Computed values

Q: What does r2SCAN give for Li$_8$AuCu in I4$_1$/a ((001) plane strained biaxially by +1%)?
A: The DOS within ~0.4 eV of E$_F$ is 0.346 states/eV per atom.

Q: What does r2SCAN give for Mg4La2AuAg in Amm2 (Amm2 order with 67% unlike pairs)?
A: The DOS within ~0.4 eV of E$_F$ is 0.598 states/eV per atom.

Q: What does AM05 give for CoNi4Ru2Si4 in P3m1 (on the lattice of CoNi4Ru2Ge4)?
A: The DOS within ~0.4 eV of E$_F$ is 0.811 states/eV per atom.

Task: estimate the PBEsol result for FeCuSi in Cmcm (at 4 GPa).
Answer: DOS within ~0.4 eV of E$_F$ 0.548 states/eV per atom and maximum site-projected spin moment 1.443 μB

Task: estimate the HSE06 result for Cr2TaNbC4 in Imma (Imma order with 46% unlike pairs).
Answer: DOS within ~0.4 eV of E$_F$ 0.174 states/eV per atom, spin polarization P close to the Fermi level 2.00 % and maximum site-projected spin moment 2.525 μB

Task: estimate the PBEsol result for σ-Ta2Al in P42/mnm (+2.4% biaxial strain in the (001) plane, other dimensions held).
Answer: DOS within ~0.4 eV of E$_F$ 0.663 states/eV per atom, E$_{strain}$ 25.01 meV per atom and average in-plane stress (tensile positive) 9.520 GPa

Task: estimate the v2-sregTM result for Mo$_3$HfSe$_2$Te$_6$ in P3m1 (ε_[0001] = -2.4%, uniaxial) (remark: doubtful: the run may have ended in a false, metastable or unconverged electronic or spin state).
Answer: DOS within ~0.4 eV of E$_F$ 0.243 states/eV per atom

Q: What does HSE06 give for LaSb2 in P4/nmm?
A: The DOS within ~0.4 eV of E$_F$ is 0.568 states/eV per atom.